Calculated properties

| crystal | symmetry | case | theory | remark | surface energy σ [J/m^2] |
|---|---|---|---|---|---|
| CdHgS2(11-20) surface | No. 156 | 10.4-Å-thick slab | r²SCAN | doubtful: it includes the strain energy of another functional's geometry | 0.32 |
| CaY2Te3 | Immm | (010) surface, 6.1 Å film | PBEsol | - | 0.38 |
| BaCaZnBi2(100) surface | No. 36 | 9.5-Å-thick slab | r²SCAN | - | 0.63 |
| CoPd2(100) surface | No. 12 | 19.4-Å-thick slab | MEAM (force field) | - | 1.95 |
| ScRh3 | Pm-3m | (111) surface, 9.0 Å film | PBEsol | - | 2.10 |
| SrLaO4(010) surface | No. 8 | 6.1-Å-thick slab | PET-MAD-S 1.6 (machine-learned potential) | - | 0.86 |
| ZrPtPd2(001) surface | No. 63 | 9.2-Å-thick slab | EAM (force field) | - | 1.69 |
| Sc2Pd2Ga(100) surface | No. 71 | 8.5-Å-thick slab | PBEsol | - | 1.62 |
| Ba2TaO4(001) surface | No. 139 | 13.3-Å-thick slab | HISS | doubtful: it includes the strain energy of another functional's geometry | 0.27 |
| YZrCu2Ga2 | P-6m2 | (11-20) surface, 8.5 Å film | r²SCAN | - | 1.76 |
| CaCu2As2(11-20) surface | No. 164 | 4.0-Å-thick slab | HSE06 | doubtful: it includes the strain energy of another functional's geometry | 0.61 |
| Ti4VGa3(101) surface | No. 140 | 11.0-Å-thick slab | PBEsol | - | 2.13 |
| Nb2CoSi2(010) surface | No. 12 | 5.5-Å-thick slab | HSE12s | doubtful: it includes the strain energy of another functional's geometry | 3.05 |
| Ba3Ti2O6(101) surface | No. 139 | 7.8-Å-thick slab | r²SCAN | - | 0.93 |
| CaRhNiSi2(100) surface | No. 119 | 4.0-Å-thick slab | MS-B86bl | doubtful: it includes the strain energy of another functional's geometry | 1.48 |
| SrAgCrTe3(010) surface | No. 11 | 6.3-Å-thick slab | HSE06 | doubtful: it includes the strain energy of another functional's geometry | 0.58 |
| NbW8(100) surface | No. 139 | 19.0-Å-thick slab | PET-OMat-S (machine-learned potential) | - | 3.95 |
| SrSn5Te6(010) surface | No. 12 | 20.2-Å-thick slab | r²SCAN | - | 0.31 |
| TlCdSbCl6 | P312 | (11-20) surface, 10.2 Å film | PBEsol | - | 0.14 |
| Ti7Sn4(10-11) surface | No. 166 | 9.5-Å-thick slab | r²SCAN | - | 1.70 |
| RhNiCu2 | I-4m2 | (100) surface, 5.5 Å film | HSE06 | doubtful: it includes the strain energy of another functional's geometry | 1.60 |
| HfTiTaPd | P4mm | (110) surface, 4.6 Å film | LDA | doubtful: it includes the strain energy of another functional's geometry | 2.31 |
| CaPd2NiGa4(10-10) surface | No. 166 | 4.8-Å-thick slab | r²SCAN | - | 1.10 |
| Sr6N2OF3(010) surface | No. 12 | 5.6-Å-thick slab | SevenNet-0 (machine-learned potential) | - | 0.82 |